PET-OMAD-S (machine-learned potential) predicts that MgCdW2O6 [Pmn21] has a lowest optical phonon at the zone centre (negative if imaginary) of 73.41 cm⁻¹.
GFN1-xTB (tight binding) predicts that SnSi3 [R3m] has a lowest optical phonon at the zone centre (negative if imaginary) of 57.14 cm⁻¹.